Calculated properties

Nb5B6 (space group Cmmm) | r2SCAN | volume: 10.8 Å³ per atom
Ba2HfS4 (space group I4/mmm), (110) facet, top layer half a layer of S, then Ba2HfS2 | r²SCAN+rVV10 | surface energy: 0.66 J/m²
B2 BaS, (211) facet, top layer half a layer of BaS, then BaS | r²SCAN+rVV10 | outer atoms move out from slab middle (S): 0.61 Å | outer atoms move out from slab middle (Ba): 0.63 Å
Cu2HgSnSeS3 (space group Cm), N substitutional on S (N_S), site 2a at 0.89 0 0.77, in the growth that favours it most | r²SCAN with HSE06 band edges | formation energy with Fermi level in mid gap: 3.18 eV
Y3ScAl4 (space group P4/mmm), (101) facet, top layer half a layer of Sc, then Al | r2SCAN | tensile surface stress averaged over directions: 0.9 N/m
BaHf4S8 (space group R-3m), (0001) surface, ending in half a plane of Ba over 4 S | r²SCAN+rVV10 | surface energy: 0.44 J/m²
InSbS (space group C2/m), indium–antimony anti-site defect pair, charge: 0 | r²SCAN+rVV10 (remark: ends as another defect, in which an exchanged atom lies far from the site that it was given) | energy to exchange two nearby atoms: 1.58 eV
Ba3InSe4Br (space group I4/mcm), In on Ba's site, site 8h at 0.15 0.65 0 | r²SCAN+rVV10 with HSE06 band edges (remark: further charges may be stable) | transition level above valence band (+1/-1): 0.98 eV | transition level below conduction band (+1/-1): 2.17 eV
NiP2O6 (space group C2/c), (001) facet, top layer half a layer of O, then half a layer of Ni, P, O, half a layer of O and O | r²SCAN+U | surface energy: 0.85 J/m²
BaSiB2Se6 (space group P1), neutral vacant B site (Va_B), site 1a at 0.61 0.47 0.2, B-rich | r2SCAN | defect formation energy: 1.85 eV
BaCl2·H2O (space group Pnma), N substitutional on O (N_O) | r²SCAN with HSE06 band edges | emission width at 300 K (electron capture at charge 0): 0.69 eV
bcc W, vacancy-mediated Ag diffusion on the W sublattice | r2SCAN | migration barrier (in all three dimensions): 1.96 eV | top of the highest hop in which the guest moves: 0.70 eV | activation energy of diffusion: 5.01 eV | vacancy formation energy: 3.67 eV | solute-vacancy binding energy (positive if they attract): 0.62 eV